At the RPBE//r2SCAN+rVV10 level, the reaction Al* + 3 F* + 3 Ga(NMe2)3(g) → Al(NMe2)3(g) + 3 GaF(NMe2)2(g) at the added Al atom (originally bonded to 5 F) on α-AlF3(01-12) with a single AlF3 ad-unit (1.92 nm² cell) (remark: r2SCAN+rVV10 missed its lab check on which materials etch) shows a ΔE_rxn per atom removed (overall reaction) of 2.47 eV.
According to r2SCAN+rVV10, the reaction Ni* + 2 F* + Hhfac(g) → Ni vacancy + NiF(hfac)(g) + HF(g) at a top Ni atom (originally bonded to 5 F) on (110) NiF2 (1.20 nm² cell) (remark: this method missed its lab check on which materials etch) has a ΔE_rxn per atom removed (overall reaction) of 4.83 eV.
According to r2SCAN+rVV10, the reaction Mg* + 2 Cl* + 2 CF3COOH(g) → Mg vacancy + Mg(CF3COO)2(g) + 2 HCl(g) at a top Mg atom (originally bonded to 5 Cl) on (10-14) MgCl2 (1.56 nm² cell) (remark: this method missed its lab check on which materials etch) has a ΔE_rxn per atom removed (overall reaction) of 2.86 eV.
At the RPBE//r2SCAN+rVV10 level, the reaction La* + 3 Cl* + NH3(g) → La vacancy + LaCl3(NH3)(g) at a top La atom (originally bonded to 8 Cl) on (10-10) LaCl3 (1.96 nm² cell) (remark: not checked against measurements) shows a ΔE_rxn per atom removed (overall reaction) of 1.24 eV.
At the rev-vdW-DF2//r2SCAN+rVV10 level, the reaction Hf* + 4 F* + 2 CF3COOH(g) → Hf vacancy + HfF2(CF3COO)2(g) + 2 HF(g) at a top Hf atom (originally bonded to 6 F) on HfF4(100) (1.52 nm² cell) (remark: r2SCAN+rVV10 missed its lab check on which materials etch) shows a ΔE_rxn per atom removed (overall reaction) of 3.20 eV.
At the rev-vdW-DF2//r2SCAN+rVV10 level, the reaction Sc* + 3 F* + HNMe2(g) → Sc vacancy + ScF2(NMe2)(g) + HF(g) at a top Sc atom (originally bonded to 5 F) on 5-fold site on the ScF3(100) surface (1.62 nm² cell) (remark: r2SCAN+rVV10 missed its lab check on which materials etch; the vacancy's form may be peculiar to r2SCAN+rVV10) shows a ΔE_rxn per atom removed (overall reaction) of 6.20 eV.
According to r2SCAN+rVV10, the reaction Ca* + 2 F* + NH3(g) → Ca vacancy + CaF2(NH3)(g) at a top Ca atom (originally bonded to 7 F) on CaF2(111) (1.52 nm² cell) (remark: not checked against measurements) has a ΔE_rxn per atom removed (overall reaction) of 5.59 eV.
According to HSE06-D3(BJ)//r2SCAN+rVV10, the etch reaction LaF3(s) + HNMe2(g) → LaF2(NMe2)(g) + HF(g) of LaF3(s) (P-3c1) (remark: only r2SCAN+rVV10 has a lab check's verdict) has a ΔE_rxn per atom removed (overall reaction) of 5.83 eV.
According to RPBE//r2SCAN+rVV10, the etch reaction MnCl2(s) + TMEDA(g) → MnCl2(TMEDA)(g) (TMEDA = tetramethylethylenediamine) of MnCl2(s) (R-3m) (remark: only r2SCAN+rVV10 has a lab check's verdict) has a ΔE_rxn per atom removed (overall reaction) of -0.37 eV.
At the rev-vdW-DF2//r2SCAN+rVV10 level, the reaction Ga* + 3 F* + 2 SiCl4(g) → Ga vacancy + GaFCl2(g) + 2 SiFCl3(g) at a top Ga atom (originally bonded to 5 F) on 5-fold site on the GaF3(01-12) surface (2.01 nm² cell) (remark: r2SCAN+rVV10 missed its lab check on which materials etch) shows a ΔE_rxn per atom removed (overall reaction) of 2.00 eV.
At the rev-vdW-DF2//r2SCAN+rVV10 level, the reaction Zr* + 4 F* + SiCl4(g) → Zr vacancy + ZrF3Cl(g) + SiFCl3(g) at a top Zr atom (originally bonded to 6 F) on (-111)-oriented β-ZrF4 surface (1.80 nm² cell) (remark: r2SCAN+rVV10 missed its lab check on which materials etch) shows a ΔE_rxn per atom removed (overall reaction) of 1.77 eV.
At the rev-vdW-DF2//r2SCAN+rVV10 level, the reaction In* + 3 F* + HNMe2(g) → In vacancy + InF2(NMe2)(g) + HF(g) at a top In atom (originally bonded to 3 O and 3 F) on In2O3(111) (bixbyite, Ia-3, fluorinated surface, 3.4 F/nm²) (1.78 nm² cell) (remark: r2SCAN+rVV10 missed its lab check on which materials etch) shows a ΔE_rxn per atom removed (overall reaction) of 5.84 eV.
According to ωB97M-V//r2SCAN+rVV10, the reaction Al* + 3 F* + 3 Sn(acac)2(g) → Al vacancy + Al(acac)3(g) + 3 SnF(acac)(g) at a top Al atom (originally bonded to 3 O and 3 F) on fluorinated α-Al2O3(0001), θ(F) = 15.3 nm⁻² (1.37 nm² cell) (remark: r2SCAN+rVV10 missed its lab check on which materials etch) has a ΔE_rxn per atom removed (overall reaction) of 2.89 eV.
According to rev-vdW-DF2//r2SCAN+rVV10, the reaction Ga* + 3 F* + 3 CH3COOH(g) → Ga vacancy + Ga(CH3COO)3(g) + 3 HF(g) at a top Ga atom (originally bonded to 3 F and 2 O) on fluorinated β-Ga2O3(010), with 11.6 F per nm² (1.37 nm² cell) (remark: r2SCAN+rVV10 missed its lab check on which materials etch; the surface is metastable, as it has a lower form) has a ΔE_rxn per atom removed (overall reaction) of 3.31 eV.
At the r2SCAN+rVV10 level, the reaction Sn* + 4 F* + 2 HCl(g) → Sn vacancy + SnF2Cl2(g) + 2 HF(g) at a top Sn atom (originally bonded to 6 F) on (001) SnF4 (1.65 nm² cell) (remark: this method missed its lab check on which materials etch) shows a ΔE_rxn per atom removed (overall reaction) of 3.77 eV.
According to ωB97M-V//r2SCAN+rVV10, the reaction Zn* + 2 Hacnac(g) → Zn vacancy holding 2 H + Zn(acnac)2(g) (acnac = 4-iminopent-2-en-2-olate) at a top Zn atom (originally bonded to 3 O) on bare wurtzite ZnO(10-10) (1.34 nm² cell) (remark: r2SCAN+rVV10 missed its lab check on which materials etch) has a ΔE_rxn per atom removed (overall reaction) of -0.84 eV.